DFT results

compound  symmetry  case  theory  remark  result
Cu3AsS3Se  Cm  Ag substituting for Cu (site 1 of 2), 1 in 12  DFT-PBEsol  -  density of states within about 0.4 eV of the Fermi level 0.302 states/eV per atom
(10-10)-oriented Y3As2Bi surface  P-3m1  14.3 Å film  r²SCAN+SOC  doubtful: it includes the strain energy of another functional's geometry  surface energy 1.61 J/m2